DFT results

With LDA (VASP, on a learned potential's structure, grain ang: 16, mesh ang: 48, relaxed ang: 10), we obtain for a (101̄1) grain boundary in Ru with C at interstitial sites 2 and 3 an average segregation energy per defect of -0.47 eV and a grain-boundary energy γGB of -0.52 J m⁻².